DFT results

| Formula | Symmetry | Case | Functional | Remark | Result | experiment |
|---|---|---|---|---|---|---|
| CuAg | Pmma | - | AM05 | - | N(E) within ~0.2 eV of EF 0.342 states/eV per atom | - |
| InGaAl3Sb5 | Cm | -0.8% biaxial strain in the (001) plane | r²SCAN+rVV10 | - | harmonic mean of the directional hole effective masses 0.159 m0 | - |
| MnC18N5H16O4 | P-1 | +1.5% [001] uniaxial strain | r²SCAN+rVV10 | - | largest single-site spin moment (m_max) 3.349 μ_B | - |
| RhCu2Al4 | Cmmm | - | r2SCAN | - | formation enthalpy -0.5 eV per atom | - |
| Ga3AlTeSe3 | P3m1 | at a pressure of 1 GPa | rev-vdW-DF2 | - | harmonic mean of the directional hole effective masses 0.154 m0 | - |
| Pd2Cu2Sn | C2/m | +1% (001) biaxial strain | PBEsol | - | N(E) within ~0.2 eV of EF 0.391 states/eV per atom; energy relative to the unstrained structure 0.641 meV/atom; average in-plane normal stress (+ tensile, − compressive) 0.834 GPa | - |
| In6AlN3As4 | R3m | - | r2SCAN | - | mean atomic volume 18 Å³ per atom | - |
| WTeO6 | P6/mmm | - | SCAN | doubtful: it includes the strain energy of another functional's geometry | energy per atom referenced to the Cmmm atomic arrangement 11.71 meV/atom | - |
| TiVS2 | P312 | - | r²SCAN-L | - | N(E) within ~0.4 eV of EF 0.779 states/eV per atom | - |
| Y3InS6 | Cmc21 | - | SevenNet-0 (machine-learned potential) | - | mean atomic volume 24 Å³ per atom | - |
| ZrRhCuIn | F-43m | - | TPSS | - | calculated energy gap 0.0 eV | - |
| Hg6TeS3Se2 | - | sheet, +0.8% biaxial strain in its plane | r2SCAN | doubtful | ionization potential 5.5 eV | - |
| Zr4ZnCdS | P-1 | - | MACE-MPA-0 (machine-learned potential) | - | bulk modulus B 93 GPa | - |
| C2H4FNS | P-1 | - | r²SCAN+D3(BJ) | - | calculated energy gap 3.0 eV | - |
| CCl3F3Si | C2/m | - | r²SCAN+D3(BJ) | without LO-TO splitting | ω_max(Γ) 1197 cm-1 | - |
| Y2ScInN4 | C2 | - | PET-OMat-S (machine-learned potential) | - | bulk modulus B 161 GPa | - |
| LaZnAl2Ge | I4mm | - | HSE03 | - | calculated energy gap 0.0 eV | - |
| NiMoSb2 | P63/mmc | - | r2SCAN | - | N(E) within ~0.2 eV of EF 0.422 states/eV per atom; shear modulus (VRH average) 68.36 GPa; E_VRH 175.5 GPa; c11 188.8 GPa; c12 91.50 GPa; c13 110.5 GPa | - |
| Cd4HgO5 | C2/m | +1.2% (001) biaxial strain | AM05 | doubtful: the average over energy may be far from the value at the Fermi level itself, and can even change the other way | N(E) within ~0.2 eV of EF 0.259 states/eV per atom | - |
| CuPtCo2O4 | P2/m | - | r2SCAN | doubtful: two programs disagree under PBEsol | optical constant k at λ = 589 nm 2.001; optical constant k at λ = 193 nm 1.541 | - |
| C26H26Br2N2Te3 | P-1 | - | HISS+SOC | - | electron effective mass 1.68 m0 | - |
| Ta2NbIr3Ga3 | Ama2 | - | r2SCAN | - | formation enthalpy -0.6 eV per atom | - |
| β-tridymite SiO2 | P63/mmc | +0.75% shear strain between [11-20] and [0001] | HSE06+BSE | - | lowest direct exciton binding energy 1.378 eV; refractive index at 589 nm including excitonic effects 1.496 | unstrained SiO2 (tridymite, P63/mmc): refractive index = 1.47 (mean index, high-temperature form); unstrained SiO2 (α-quartz, P3121): exciton binding energy = 0.6 eV (single crystal, approximate, absorption edge minus first exciton peak) |
| ZrSnS2Se2 | P-3m1 | - | HSE06+D3 | - | mean atomic volume 25 Å³ per atom | - |
| TlPbBr3 | Pm-3m | - | PET-OMAD-S (machine-learned potential) | - | mean atomic volume 39 Å³ per atom | - |
| TaNbFe4Pt2 | P4/mmm | NM calculation | r2SCAN | - | mean atomic volume 13 Å³ per atom | - |
| SrRh2SiGe | Fmm2 | Fmm2 atomic arrangement | PBEsol | - | calculated energy gap 0.0 eV | - |
| CdAlNO | Pmc21 | with the lattice vectors of ZnAlNO | LDA | doubtful | harmonic mean of the directional hole effective masses 0.926 m0 | - |
| LaCuSeSO8 | P3m1 | - | PBEsol | doubtful | harmonic mean of the directional hole effective masses 2.811 m0 | - |
| HgSnBi2 | P42/mmc | - | HSE06 | doubtful: it includes the strain energy of another functional's geometry | energy per atom referenced to the Fm-3m atomic arrangement -0.699 meV/atom | - |
| Ti8Ge | I4/mmm | +1% [110] uniaxial strain | r2SCAN | - | N(E) within ~0.2 eV of EF 1.139 states/eV per atom; energy relative to the unstrained structure 0.411 meV/atom; longitudinal stress in uniaxial tension (+) or compression (−) 0.780 GPa | - |
| KIrS2 | R-3m | - | PBEsol | - | lowest optical-branch frequency at the BZ center (negative for an imaginary mode) 109.7 cm-1; direction-averaged optical dielectric constant 9.143; long-wavelength index of refraction (isotropic average) 3.024 | - |